[r2SCAN+rVV10] PtTe₁₆S₇O₅₆ [Pm]: ΔHf = -1.2 eV atom⁻¹
[HSE06] LiNd₃CuHf(SO₄)₄(TeO₃)₄ [P1]: ΔHf = -1.9 eV atom⁻¹
[r²SCAN] HfSiS4 [C2/m]: ΔHf = -1.2 eV atom⁻¹
[r2SCAN+rVV10] CdZnO₂ [Pna2₁]: ΔHf = -1.4 eV atom⁻¹
[r2SCAN+rVV10] CsIr₂B₂ [P4/mmm]: ΔHf = 0.2 eV atom⁻¹
[r²SCAN] Ti2InN [P63/mmc]: ΔHf = -1.2 eV atom⁻¹
[r²SCAN] K₆PdPt(HSO₃)₂(SO₃)₂Cl₄ [P1]: ΔHf = -1.6 eV atom⁻¹
[HSE06] delafossite YCuO₂ [R3̄m]: ΔHf = -2.5 eV atom⁻¹